Meep, on r2SCAN+rVV10 with the gap of HSE06 run on alpha-Tl₂Te₂O₅ finished: efficiency η of a metalens zone (λ = 532 nm) = 52.7 %
Meep, on r2SCAN with the gap of HSE06 run on TiLi₂Cs₂O₄ (P-1, #2) finished: efficiency η of a metalens zone (λ = 532 nm) = 17.3 %
Meep, on r2SCAN with the gap of HSE06 run on LiCaMgSiN3 (C2/m) finished: efficiency η of a metalens zone (λ = 532 nm) = 31.6 %
Meep, on r2SCAN+rVV10 with the gap of HSE06 run on SnB₄S₇ (Pmn2₁, #31) finished: efficiency η of a metalens zone (λ = 532 nm) = 80.2 %
Meep, on r2SCAN+rVV10 with the gap of HSE06 run on Zn₂La₂O₅ (Pnma, #62) finished: efficiency η of a metalens zone (λ = 532 nm) = 29.4 %
Meep, on r2SCAN with the gap of HSE06 run on K₂GeSe₃ (P-1, #2) finished: efficiency η of a metalens zone (λ = 532 nm) = 41 %
Meep, on r2SCAN with the gap of HSE06 run on ZnBa₂Si₂O₇ (C2/c, #15) finished: efficiency η of a metalens zone (λ = 532 nm) = 13.5 %
Meep, on r2SCAN with the gap of HSE06 run on sodium selenate (Fddd, #70) finished: efficiency η of a metalens zone (λ = 532 nm) = 9.5 %
Meep, on r2SCAN with the gap of HSE06 run on GeTe₂O₆ (P2₁/c, #14) finished: efficiency η of a metalens zone (λ = 532 nm) = 22.4 %
Meep, on r2SCAN with the gap of HSE06 run on Bi4Nb2O11 (P-1) finished: efficiency η of a metalens zone (λ = 532 nm) = 57.1 %
Meep, on r2SCAN run on Tl2PbZrSe4 (C2/c), gap: own, wavelength: 532, pitch: 239, height: 266 finished: efficiency η of a metalens zone (λ = 532 nm) = 10 %
Meep, on r2SCAN+rVV10 with the gap of HSE06 run on magnesium orthotellurate (R-3, #148) finished: efficiency η of a metalens zone (λ = 532 nm) = 15.2 %
Meep, on r2SCAN with the gap of HSE06 run on BeLiN (P2₁/c, #14) finished: efficiency η of a metalens zone (λ = 532 nm) = 27.8 %
Meep, on r2SCAN with the gap of HSE06 run on Ga3AlN4 (Pm) finished: efficiency η of a metalens zone (λ = 532 nm) = 39.6 %
Meep, on r2SCAN with the gap of HSE06 run on WNb₂Ba₄O₁₂ (R-3m, #166) finished: efficiency η of a metalens zone (λ = 532 nm) = 37.9 %
Meep, on r2SCAN with the gap of HSE06 run on PbZrO4 (I41/a) finished: efficiency η of a metalens zone (λ = 532 nm) = 57 %